Computed values

Formula & Symmetry & Case & Theory & Remark & Result \\
\hline
WTaO4 & #113 & neutral O vacancy (V_O) (next to 2 Ta and 1 W), simulation box of 24 atoms & r²SCAN & - & average outward breathing displacement of the defect's nearest neighbours -0.137 Å; maximum host-atom displacement 0.366 Å \\
Lu2Si3N4O3 & #113 & - & PBEsol & - & calculated E_g 2.50 eV \\
Co3NiSi8 & #65 & neutral Si vacancy (V_Si) (next to 2 Co and 2 Ni), 24-atom supercell, referenced to the pure elements & AM05 & doubtful: it includes the strain energy of another functional's geometry & energy of formation 2.93 eV \\
In4P3As & #1 & Sn on the In site (Sn_In) (site 1 of 4), 1 in every 16 substituted & PBEsol & doubtful & substitution energy E_sub 0.89 eV \\
InAlAs2 & #160 & Sn on the Al site (Sn_Al) (site 2 of 2), 1 in every 8 substituted & PBEsol & - & cell parameter a 4.198 Å; average distance from the dopant site to its 4 nearest neighbors 2.684 Å; per-atom volume change ΔV/V_0 2.115 % \\
Ti2VCN2 & P3m1 & (11-20) surface, 5.9 Å film & LDA & - & electronic DOS in a window of about ±0.2 eV centered on the Fermi energy 0.561 states/eV per atom \\
2H-MoS2 & P63/mmc & P substituting for S, under +0.75% of biaxial strain in the (0001) plane, 1 in 16 & r2SCAN+D3(BJ)-ATM+SOC & - & substitution energy E_sub 1.88 eV \\
alpha-MoSi2 & I4/mmm & (001) surface, 15.6 Å film & vdW-DF-cx & doubtful: it includes the strain energy of another functional's geometry & surface energy γ 2.74 J/m2 \\
In3Ga2P3As2 & Cm & Pb substituting for In (site 2 of 3), 1 in 9 & PBE & - & cell parameter a 7.256 Å; lattice constant b 4.188 Å; c lattice constant 17.16 Å; average distance from the dopant site to its 4 nearest neighbors 2.719 Å; per-atom volume change ΔV/V_0 1.862 % \\
CoCu2 (110) surface & #225 & film thickness 7.8 Å & PBE & doubtful & electronic DOS in a window of about ±0.2 eV centered on the Fermi energy 1.115 states/eV per atom \\
Ta4HfNbC6 & Cmmm & - & LAK & doubtful & electronic DOS in a window of about ±0.4 eV centered on the Fermi energy 0.284 states/eV per atom \\
NbW2C2N & P3m1 & neutral N interstitial, 24-atom cell & LDA & - & electronic DOS in a window of about ±0.4 eV centered on the Fermi energy 0.165 states/eV per atom \\
FeAl6 & #63 & neutral B interstitial (B_i), 28-atom host supercell, Al-rich regime & revTPSS & doubtful: it includes the strain energy of another functional's geometry & energy of formation 1.40 eV \\
Zn4SeS3 & #215 & neutral antisite Se on the S sublattice (Se_S), 32-atom supercell, referenced to the pure elements & r2SCAN+D4 & - & energy of formation 0.43 eV \\
InAlP2 & - & (11-20)-oriented film, slab thickness ca. 8 Å, Miller indices {110} referred to the underlying cubic lattice & HSE03 & - & ionisation energy 5.85 eV \\
Sn3Te2 & #11 & - & PBE & - & cell parameter a 8.757 Å; lattice constant b 4.031 Å; c lattice constant 9.700 Å; mass per unit volume 6.090 g cm⁻³; average nearest-neighbor distance 3.094 Å; β (conventional cell) 103.2 deg \\